Q: What does r2SCAN+rVV10 with HSE06 band edges give for a SrTiN₂ (001)/Ge (100) heterostructure?
A: The barrier height for holes going from the film to the substrate is -2.06 eV and the barrier height for electrons going from the substrate to the film is -0.812 eV.